Calculated properties

Calculations on the (11-20) surface plane of B2PSb in R3m (thickness t = 3.5 Å) with sX-LDA (remark: doubtful: it includes the strain energy of another functional's geometry) yield a γ_surf of 1.02 J/m2. With DFT-PBEsol, we obtain for a neutral Sb-on-As antisite (site 2 of 3) in ordered InP0.125As0.375Sb0.5 in R3m (simulation box of 48 atoms) a calculated HOMO-LUMO energy gap ΔEHL of 0.000 eV. Calculations on the (110) surface of Rb2Te5 in C2/m (6.7 Å film) with rMS-RPBEl (remark: doubtful: it includes the strain energy of another functional's geometry) yield a γ_surf of 0.05 J/m2. With rSCAN, we obtain for La4Si3 in I-43d a heat of formation of -0.77 eV per atom. Calculations on Ru5Ir4 in I4/mmm with DFT-HSE06 yield a calculated E_gap of 0.00 eV. Calculations on Ni-site Pt in ZrNiB4 in Cmmm (substitution level 1/4) with r2SCAN+rVV10 yield a substitution energy E_sub of 1.05 eV. With DFT-PBEsol, we obtain for Pt-site Ga in PtPd2Al in I4/mcm (substitution level 1/8) a substitution energy E_sub of -0.72 eV. With DFT-HSE06, we obtain for the (0 0 1) surface plane of PtCu5Zn6 in Immm (thickness t = 17.2 Å) (remark: doubtful: it includes the strain energy of another functional's geometry) a γ_surf of 1.32 J/m2. With DFT-HSE06, we obtain for Fr2TaCl6 in Fm-3m (remark: doubtful: it includes the strain energy of another functional's geometry) a heat of formation of -1.72 eV per atom. With DFT-r2SCAN, we obtain for a film, in (100) orientation, of BaNiO2 (thickness ≈ 14 Å, S substituted for the outermost O) a near-Fermi-level density of states (DOS, window half-width ≈ 0.2 eV) of 0.191 states/eV per atom, a spin polarization ratio near the Fermi energy of 33.46 % and a maximum local spin moment of 0.200 μ_B. With PET-OMat-S (machine-learned potential), we obtain for ScNiCu in Cmcm a B0 of 113 GPa. Calculations on MnFeCo2Ni4 in P-4m2 with r2SCAN+rVV10 yield a near-Fermi-level density of states (DOS, window half-width ≈ 0.4 eV) of 0.689 states/eV per atom, a spin polarization ratio near the Fermi energy of -52.89 % and a maximum local spin moment of 3.518 μ_B. With DFT-PBEsol, we obtain for MnFe3Au8Zn4 in Pm-3m a near-Fermi-level density of states (DOS, window half-width ≈ 0.4 eV) of 0.679 states/eV per atom, a spin polarization ratio near the Fermi energy of -58.01 %, a maximum local spin moment of 3.740 μ_B, a magnetocrystalline anisotropy K per atom (K > 0 for an easy axis) of 0.000 meV atom⁻¹, a K_MCA (> 0 for an easy axis) of 0.000 MJ/m³ and an orbital moment of the most magnetic element of -0.018 μ_B. Calculations on Sn-site Pb in ordered CdSn0.5Si0.5As2 in I-4 (substitution level 1/4) with PBEsol+D3(BJ) yield a calculated HOMO-LUMO energy gap ΔEHL of 0.035 eV. Calculations on Ca5Ge3O in Fmmm with DFT (LDA) yield a near-Fermi-level density of states (DOS, window half-width ≈ 0.4 eV) of 0.553 states/eV per atom. Calculations on MgYCu in P-62m with WC yield a near-Fermi-level density of states (DOS, window half-width ≈ 0.4 eV) of 0.857 states/eV per atom. Calculations on Ir-site Ru in Ti2IrAl3 in P6_3/mmc (substitution level 1/6) with HISS yield a near-Fermi-level density of states (DOS, window half-width ≈ 0.4 eV) of 0.351 states/eV per atom, a spin polarization ratio near the Fermi energy of 20.16 %, a M_tot per cell of 14.53 μ_B and a maximum local spin moment of 1.144 μ_B. With DFT-PBEsol, we obtain for a 2D sheet of CoPt3Se8 in R-3m (1L) (remark: doubtful: it includes the strain energy of another functional's geometry) a heat of formation of -0.29 eV per atom. Calculations on the (11-20) surface plane of SrAuAs in P6_3/mmc (thickness t = 11.1 Å) with PET-MAD-S 1.6 (machine-learned potential) yield a γ_surf of 0.79 J/m2. With DFT-HSE06, we obtain for the (1 0 0) surface plane of BaRh2GaAs in I4mm (thickness t = 6.3 Å) an E_vac − EF of 3.73 eV. With vdW-DF-C09, we obtain for a film, in (010) orientation, of Ge3O4 (~12 Å thick) an ionisation energy of 5.95 eV. Calculations on the (1 0 0) surface plane of NiBi in Cmcm (thickness t = 3.7 Å) with DFT-r2SCAN yield an average distance from each atom to its closest neighbor of 2.507 Å, a slab thickness between the outermost nuclei of 2.296 Å and a minimum distance between any two atoms of 2.394 Å. Calculations on ordered Sc0.5Ga0.25Al0.25N in C2/m with DFT-HSE06 yield a calculated minimum direct band gap of 2.824 eV. Calculations on BaMnWO6 in P312 with TASK yield a total magnetic moment per atom of 0.33 μB/atom.